Q: What does r²SCAN+SOC give for a (110) slab of rock-salt InAs (12.0 Å thick)?
A: The mean density of states in a window of roughly ±0.2 eV centred on E$_F$ is 0.465 states/eV per atom.

Task: estimate the PBEsol result for WMo$_2$Co$_2$ (I4mm, #107).
Answer: mean density of states in a window of roughly ±0.2 eV centred on E$_F$ 1.101 states/eV per atom, spin polarization around the Fermi energy -39.85 % and maximum site-projected spin moment 0.876 μB